crystal, space group, system, theory, remark, relative energy vs. P6/mmm ordering [meV atom⁻¹]
YSiGe, No. 187, ordered P-6m2 structure with 100% unlike-atom pairs, MS-PBEl, doubtful: it includes the strain energy of another functional's geometry, 15.49